First-principles data

| crystal | space group | system | functional | result |
|---|---|---|---|---|
| Ga4SbPBi2 | I-4 | - | r²SCAN | density 6.348 g/cm^3; mean nearest-neighbour distance 2.515 Å; cell parameter a 6.072 Å; unit-cell edge length c 12.06 Å; average nearest-neighbor distance at the 4-coordinate Ga site 2.630 Å |
| KSePS | Cc | - | GGA-PBEsol | density 2.673 g/cm^3; mean nearest-neighbour distance 2.373 Å; cell parameter a 12.53 Å; cell parameter along the b axis 6.211 Å; unit-cell edge length c 5.936 Å; β angle of the conventional unit cell 103.0 ° |
| intermetallic Ba$_5$SrZn$_2$ | I4/mmm | - | r²SCAN | density 3.899 g/cm^3; mean nearest-neighbour distance 3.659 Å; cell parameter a 5.908 Å; unit-cell edge length c 22.08 Å; average bond length from Sr to its 12 closest atoms 4.503 Å; average bond length from Ba to its 12 closest atoms 4.140 Å |
| hafnium niobium nitride (HfNbN) | Pmn2$_1$ | - | r²SCAN | density 11.05 g/cm^3; mean nearest-neighbour distance 2.189 Å; cell parameter a 3.090 Å; cell parameter along the b axis 5.556 Å; unit-cell edge length c 4.997 Å; average nearest-neighbor distance at the 3-coordinate Nb site 2.195 Å |
| MgHg3S4 | I-42m | - | r²SCAN | density 6.233 g/cm^3; mean nearest-neighbour distance 2.495 Å; cell parameter a 5.859 Å; unit-cell edge length c 11.71 Å; average nearest-neighbor distance at the 4-coordinate Mg site 2.452 Å |
| AlNbO4 | I-4m2 | started as Imm2 | r²SCAN | density 4.457 g/cm^3; mean nearest-neighbour distance 1.925 Å; cell parameter a 3.806 Å; unit-cell edge length c 9.460 Å; closest interatomic contact involving aluminum 1.906 Å |
| lithium magnesium chloride (Li$_2$MgCl$_4$) | Cmmm | - | r²SCAN | density 2.187 g/cm^3; mean nearest-neighbour distance 2.515 Å; cell parameter a 7.278 Å; cell parameter along the b axis 10.35 Å; unit-cell edge length c 3.629 Å; average bond length from Cl to its 4 closest atoms 2.547 Å |
| HfIr2B2 | I4/mmm | - | r²SCAN | density 15.78 g/cm^3; mean nearest-neighbour distance 2.218 Å; cell parameter a 3.791 Å; unit-cell edge length c 8.562 Å; average nearest-neighbor distance at the 4-coordinate Ir site 2.244 Å |
| BeHF | I2$_1$2$_1$2$_1$ | - | HSE | density 1.462 g/cm^3; mean nearest-neighbour distance 1.473 Å; cell parameter along the b axis 4.648 Å; unit-cell edge length c 6.785 Å; average bond length from H to its 2 closest atoms 1.437 Å |
| intermetallic Pt$_2$AgZn | Pmm2 | - | r²SCAN | density 15.27 g/cm^3; mean nearest-neighbour distance 2.706 Å; cell parameter a 2.781 Å; cell parameter along the b axis 3.886 Å; unit-cell edge length c 5.672 Å; average nearest-neighbor distance at the 12-coordinate Ag site 2.810 Å |
| Hf$_2$ZrSnSe$_4$S$_4$ | C2/m | - | r2SCAN+rVV10 | density 5.758 g/cm^3; mean nearest-neighbour distance 2.593 Å; cell parameter a 12.13 Å; cell parameter along the b axis 7.481 Å; unit-cell edge length c 8.790 Å; β angle of the conventional unit cell 133.0 ° |
| intermetallic Pd$_3$Co$_2$CuIn$_6$ | R-3 | - | r²SCAN | density 8.710 g/cm^3; mean nearest-neighbour distance 2.613 Å; cell parameter a 6.955 Å; unit-cell edge length c 16.24 Å; average nearest-neighbor distance at the 8-coordinate Co site 2.636 Å |